Computed values

When MoNb2 in Fmmm is calculated with PET-OMAD-S (machine-learned potential), the lowest optical phonon at the zone centre (negative if imaginary) is 122.6 cm⁻¹. We ran LDA on CdZnS2 in P3m1 (+3% biaxial strain in the (0001) plane, other dimensions held) and found that its hole mass (harmonic mean over directions) is 0.319 m_e. When CoRh in R-3m is calculated with LDA (VWN), the magnetic moment is 0.92 μB/atom. When ordered Cd1.5Mg0.5GeO3 in P4mm is calculated with LAK, the calculated band gap is 0.00 eV. When NbHfTe4 in P2/m (in the HfVTe4 lattice) is calculated with rev-vdW-DF2, the mean distance to the nearest neighbour is 2.829 Å and the mean distance from the Nb site to its 6 nearest neighbours is 2.822 Å. When Zr5Hf2N7 in C2/m (C2/m configuration, 33% heteroatomic pairs) is calculated with r²SCAN, the volume is 11.9 Å³/atom. We ran MACE-MPA-0 (machine-learned potential) on SnSi3C4 in P-43m (-1.2% uniaxial strain along [111]) and found that its energy relative to the unstrained cell is 1.849 meV/atom and its uniaxial stress, positive in tension is -4.189 GPa. We ran LDA on HfWO5 in I4mm (remark: doubtful) and found that its hole mass (harmonic mean over directions) is 1.558 m_e.